DFT results

With vdW-DF2, we obtain for OH on clean TaC(100) (undissociated, 0.78 molecules/nm²) a shortest bond length between an O atom of the adsorbate and an Ta atom of the surface of 1.96 Å.